DFT results

monoclinic Zr₃S₃Se₂Te [Cm], -4.5% biaxial strain in the (001) plane
functional: r2SCAN+D3(BJ)
mean atomic volume: 23.8 Å^3/atom

monoclinic ZrMoSe₄ [P2/m]
functional: r2SCAN+rVV10
N(E) within ~0.2 eV of E_F: 0.631 states/eV per atom

C6H8As2O4S [P21/m]
functional: HSE06+D3
remark: doubtful: two programs disagree under rVV10
calculated band gap E_g: 1.76 eV

TaW3Se8 [Imm2]
functional: rev-vdW-DF2
mean atomic volume: 20.9 Å^3/atom

tetragonal Ca₃In₂O₆ [I4/mmm]
functional: PBEsol
remark: without LO-TO splitting
highest-frequency Γ mode without LO–TO splitting: 678 cm⁻¹

Zn4SSe3 [Pmm2]
functional: r2SCAN+rVV10
CBM effective mass: 0.14 m₀

triclinic C₁₀H₁₁NTe [P1̄], at 1 GPa
functional: r2SCAN+D3(BJ)
distance from carbon to the furthest atom in its first coordination sphere: 1.412 Å
relative volume change: -7.050 %

Sc3TiC2 [P63/mmc], at 6 GPa
functional: PBEsol
N(E) within ~0.4 eV of E_F: 1.044 states/eV per atom
degree of spin polarisation around E_F: 0.44 %
maximum local spin moment: 0.561 μB

rhombohedral GaB₄N₃P₂ [R3m]
functional: PET-MAD-S 1.6 (machine-learned potential)
remark: without LO-TO splitting
highest-frequency Γ mode without LO–TO splitting: 1138 cm⁻¹

monoclinic Ba₄CuNiF₁₂ [C2/m]
functional: r²SCAN
Ni-site bond length averaged over the 6 nearest neighbours: 1.985 Å

triclinic AgAu₅Sn₄Sb₄ [P1̄], at 1 GPa
functional: PET-OMAD-S (machine-learned potential)
mean atomic volume: 23.5 Å^3/atom

hexagonal FeCo₄Pt [P6/mmm]
functional: optB88-vdW
total magnetic moment per atom: 1.62 Bohr magnetons per atom

tetragonal HfAgSi₂ [P4/nmm]
functional: r²SCAN
heat of formation: -0.27 eV per atom

monoclinic Sn₃Se₄ [C2/m], -3% biaxial strain in the (001) plane
functional: r²SCAN
distance from selenium to the furthest atom in its first coordination sphere: 3.034 Å
(001) out-of-plane strain: 3.927 %

rhombohedral ScZn₃AlO₆ [R3m], -2.25% biaxial strain in the (11-20) plane, other dimensions held
functional: rigid-ion Morse (force field)
E_strained − E_unstrained: 14.81 meV atom⁻¹
average in-plane stress (tensile positive): -10.10 GPa

hexagonal RbTlSc₂S₄ [P6̄m2]
functional: PBEsol
elastic stiffness constant C33: 108.6 GPa
elastic stiffness constant C44: 31.04 GPa
Hill-averaged Poisson ratio: 0.255
polycrystalline longitudinal sound velocity: 4.587 km/s
transverse wave speed c_T in a polycrystalline solid: 2.630 km/s
Θ_D (elastic): 306.9 K